DFT results

Q: What does HISS give for interstitial O in a non-crystalline In-Ga-Zn mixed oxide (In:Ga:Zn = 2:3:1 by moles of metal) (at a site where it rests at charge 0 as a peroxide ion, with O bonded to In at 2.12 Å, In at 2.19 Å, and O bonded to Ga at 2.00 Å, Ga at 2.03 Å) (remark: a learned potential made the glass; not checked against measurements, and a related check on crystals missed; a single hole may be bound too weakly; one site in one model)?
A: The correlation energy U including structural relaxation is -0.56 eV.

Q: What does DD-PBE0 give for (O₂)_i in a-GaZnO (Ga:Zn = 1:5) (at the edge of a void, where it stays an S = 1 O₂ molecule at net charge 0, one O with no metal neighbor and the other attached to Zn at 2.46 Å) (remark: a learned potential made the glass; not checked against measurements, and a related check on crystals missed; one site in one model; includes a lasting rearrangement of the glass)?
A: The correlation energy U including structural relaxation is 0.59 eV.

Q: What does HISS give for an O vacancy near the interface of a HfO₂ and SiO₂ bilayer on Si(001), HfO₂ outermost (0.1 Å deep in a-SiO₂ from interface 1 with the top (001) surface of Si, 2-fold Si-coordinated site) (remark: one site in one model; the same calculation in HSE06 missed its lab check)?
A: The effective correlation energy U (negative for negative-U behavior), charge state -1 is -1.61 eV.

Task: estimate the hybrid DFT (HSE06) result for interstitial H near the SiO₂/Si(110) interface (bonded to 2 Si (charge +1) or 1 Si (charge -1), 2.2 Å into Si from interface 1) (remark: one site in one model; this method missed its lab check).
Answer: effective correlation energy U (negative for negative-U behavior), charge state 0 -0.63 eV